First-principles data

revPBE predicts that LaYO3 (P3m1) (SL with (m, n) = (1, 1)) has a computed bandgap energy of 4.18 eV.

PBEsol gives Pb4C2SiGe (Pm) (SL with (m, n) = (1, 1)) a computed bandgap energy of 0.00 eV.

PBEsol gives Ag2In5Sn (P4mm) a computed bandgap energy of 0.00 eV.

HSE06@PBE gives defect chalcopyrite HgAl2S4 a computed bandgap energy of 3.29 eV.

PBE+D3(BJ) predicts that an atomically thin sheet of TaSSe has a computed bandgap energy of 0.00 eV.

HSEsol predicts that a sheet of BiAsSe2Te (two layers, parallel, Te over Bi) has a computed bandgap energy of 0.78 eV.

HSE06 predicts that an atomically thin sheet of Sb2Se2Te (parallel bilayer, Se-on-Te stacking) has a computed bandgap energy of 0.55 eV.

HSEsol gives a sheet of GeSb2Te4 a computed bandgap energy of 0.52 eV.

PBEsol gives Hf3Zr3C2N2 (R32) (1 + 1 superlattice) a computed bandgap energy of 0.00 eV.

LDA gives MnCoSi (P63/mmc) a computed bandgap energy of 0.00 eV.

HSE03 predicts that an atomically thin sheet of Ge2SbScSe5 has a computed bandgap energy of 0.93 eV.

PBE predicts that In2Al2PNSb2 (P3m1) (SL with (m, n) = (2, 2)) has a computed bandgap energy of 0.00 eV.

LDA predicts that an atomically thin sheet of TaSTe (bilayer, 180° twist, S on top of S) has a computed bandgap energy of 0.00 eV.

HSE06@PBE gives Y2TaNbO8 (P-4m2) (SL with (m, n) = (1, 1)) a computed bandgap energy of 3.77 eV.

PBE+D3(BJ) gives In3GaTeSeS2 (P3m1) (SL with (m, n) = (2, 2)) (remark: doubtful: the gap is so narrow that the bands may be crossed or inverted) a computed bandgap energy of 0.03 eV.

WC gives MnCoPt3Ni3 (Pmm2) (1 + 1 superlattice) a computed bandgap energy of 0.00 eV.

RPBE gives Ag2GaAlO4 (P-3m1) a computed bandgap energy of 1.07 eV.

HSE06@PBE predicts that Rb4KNaAu2O2 (P4/mmm) (2 + 2 superlattice) has a computed bandgap energy of 1.65 eV.

PBE predicts that ordered Hf0.5Ti0.5C (P-6m2) has a computed bandgap energy of 0.00 eV.

PBE gives TiAlW4 (Cmmm) (SL with (m, n) = (1, 1)) a computed bandgap energy of 0.00 eV.

PBEsol predicts that KSnP (P63mc) has a computed bandgap energy of 0.87 eV.

PBE predicts that Ni3Sn2Bi2 (Cm) has a computed bandgap energy of 0.00 eV.

HSE06@PBE predicts that BaSrMg4Bi4 (P-3m1) (2 + 2 superlattice) has a computed bandgap energy of 1.02 eV.

B3LYP gives CdHgZn2Se4 (P3m1) (SL with (m, n) = (1, 1)) a computed bandgap energy of 1.28 eV.